## bare (0001) face of beta-Si3N4, surface N atom (bonded to 2 Si, and to C of the adsorbate; 0.3 Å below the adsorbate-free surface's top heavy atom; one of 2 alike) beside intact adsorbed Mo(CO)6, coverage 0.67 per nm²
r²SCAN+rVV10 results
remark: the surface is metastable, as it has a lower form; at best metastable, as a reacted form is lower
min. N-Si bond distance: 1.75 Å
d_max(N–Si): 1.78 Å
surface–adsorbate N–C bond length: 1.35 Å